Calculated properties

Calculations on Eu2InBi5 (space group I4/mmm) with r²SCAN (remark: not the ground state) yield a polycrystalline transverse sound velocity of 1.118 km s⁻¹ and an elastic Debye temperature θ_D of 120.1 K. With PBEsol, we obtain for In2AlPAs2 (space group Imm2) a polycrystalline transverse sound velocity of 2.577 km s⁻¹, an elastic Debye temperature θ_D of 291.3 K and a harmonic average of the effective mass of holes over crystal directions of 0.106 mₑ. With r²SCAN, we obtain for Ca3Ag2In (space group P4/mmm) (remark: doubtful) a polycrystalline transverse sound velocity of 2.115 km s⁻¹ and an elastic Debye temperature θ_D of 236.3 K. Calculations on V₆MnCo (space group #38) with MACE-MPA-0 (machine-learned potential) yield a polycrystalline transverse sound velocity of 2.960 km s⁻¹ and an elastic Debye temperature θ_D of 426.1 K. Calculations on AgAuCu3In (space group P-3m1) (P-3m1 order with 100% unlike pairs) with PET-OMat-S (machine-learned potential) yield a polycrystalline transverse sound velocity of 1.322 km s⁻¹ and an elastic Debye temperature θ_D of 179.4 K. Calculations on Li2HgSiSe4 (space group Ama2) with PET-OMAD-S (machine-learned potential) yield a polycrystalline transverse sound velocity of 1.584 km s⁻¹ and an elastic Debye temperature θ_D of 183.9 K. Calculations on BaVAsO₆ (space group #162) with PET-MAD-S 1.6+D3(BJ) (machine-learned potential) yield a polycrystalline transverse sound velocity of 3.019 km s⁻¹ and an elastic Debye temperature θ_D of 422.9 K. With PBEsol, we obtain for CoCu₄Ag₄ (space group #139) (remark: not the ground state) a polycrystalline transverse sound velocity of 1.985 km s⁻¹ and an elastic Debye temperature θ_D of 278.4 K. Calculations on TaNi₄ (space group #166) with r²SCAN yield a polycrystalline transverse sound velocity of 2.391 km s⁻¹ and an elastic Debye temperature θ_D of 346.6 K. Calculations on Cs3RbSe2 (space group Fmmm) with SevenNet-0+D3(BJ) (machine-learned potential) yield a polycrystalline transverse sound velocity of 1.135 km s⁻¹ and an elastic Debye temperature θ_D of 104.7 K. With PBEsol, we obtain for RuB (space group #71) a polycrystalline transverse sound velocity of 4.143 km s⁻¹ and an elastic Debye temperature θ_D of 635.8 K. Calculations on HfTiO₄ (space group #6) with HSE06 yield a polycrystalline transverse sound velocity of 3.425 km s⁻¹ and an elastic Debye temperature θ_D of 526.3 K. Calculations on CaFeRhP₂ (space group #22) (F222-type ordering) with PET-OMat-S (machine-learned potential) yield a polycrystalline transverse sound velocity of 3.225 km s⁻¹ and an elastic Debye temperature θ_D of 424.9 K. With MACE-MPA-0 (machine-learned potential), we obtain for Na₂GaI₃ (space group #12) (C2/m-type ordering) a polycrystalline transverse sound velocity of 1.415 km s⁻¹ and an elastic Debye temperature θ_D of 142.6 K. With PET-MAD-S 1.6 (machine-learned potential), we obtain for VMoP₂ (space group #187) a polycrystalline transverse sound velocity of 4.797 km s⁻¹ and an elastic Debye temperature θ_D of 656.4 K. With r²SCAN, we obtain for MgCd (space group #51) a polycrystalline transverse sound velocity of 2.125 km s⁻¹ and an elastic Debye temperature θ_D of 256.6 K. With SevenNet-0 (machine-learned potential), we obtain for Sc4Bi3Se (space group Pm-3m) (Immm order with 50% unlike pairs) a polycrystalline transverse sound velocity of 1.791 km s⁻¹ and an elastic Debye temperature θ_D of 202.6 K. With MACE-MPA-0 (machine-learned potential), we obtain for CdSr2O3 (space group C2/m) a polycrystalline transverse sound velocity of 2.796 km s⁻¹ and an elastic Debye temperature θ_D of 367.5 K. Calculations on EuAuP (space group #119) with PBEsol yield a polycrystalline transverse sound velocity of 1.903 km s⁻¹ and an elastic Debye temperature θ_D of 228.8 K. Calculations on Mn2IrRu2PtAl2 (space group P-4m2) with r²SCAN yield a polycrystalline transverse sound velocity of 3.208 km s⁻¹ and an elastic Debye temperature θ_D of 445.2 K. Calculations on Mn2Ti3GaS8 (space group R-3m) with PBEsol (remark: not the ground state) yield a polycrystalline transverse sound velocity of 2.869 km s⁻¹ and an elastic Debye temperature θ_D of 364.5 K. With PBEsol, we obtain for zinc-blende TiC (space group #216) a polycrystalline transverse sound velocity of 2.962 km s⁻¹ and an elastic Debye temperature θ_D of 426.6 K. Experiment gives TiC (Fm-3m) a transverse speed of sound of 6.1 km/s (ceramic, 96% dense, pulse-echo ultrasonic) and a Debye temperature of 845 K (calorimetric, per gram-atom basis, average or preferred value, low-temperature heat capacity). Calculations on UPt₂Al₃ (space group #191) with PBEsol (remark: not the ground state) yield a polycrystalline transverse sound velocity of 2.585 km s⁻¹ and an elastic Debye temperature θ_D of 333.1 K. With PBEsol, we obtain for HfZrTi₂V₂Ru₂ (space group #115) (with the lattice vectors of HfZrTi₂Mn₂Ru₂) a polycrystalline transverse sound velocity of 2.769 km s⁻¹ and an elastic Debye temperature θ_D of 376.8 K.